Simulation summary

[r2SCAN+rVV10] a-HfO₂ with an OH site density of 6.7 sites/nm², reaction [C4H9S]* + ZnEt2 → Et* + [C4H9S]ZnEt (ZnEt2 = diethylzinc) at a full inhibitor layer of butanethiol (bound by BuSH + OH* → C4H9S* + H2O; 3.3 per nm²), less one molecule per cell,, 1.19 nm² cell (remark: not checked against measurements; one patch of a glass that a learned potential made): transition-state energy (relative to the separated reactants) = 0.17 eV, activation barrier (from the adsorbed state) = 0.93 eV, reaction energy (from the separated reactants to the adsorbed products) = 0.10 eV, reaction energy (from the separated reactants to the separated products) = 1.86 eV